BEEF-vdW on rescaled rev-vdW-DF2 geometries run on N at a subsurface interstitial site of the Al-terminated γ-phase TiAl(110) surface, indices of the four-atom cell, the most weakly bound atom of an adsorbed layer of 4.4 N atoms/nm² (3 per cell), with the others left on the surface, most stable site 2.15 to 5 Å deep (remark: the same calculation in rev-vdW-DF2 missed its lab check on pure metals) finished: energy relative to the adsorbed state N* = -0.84 eV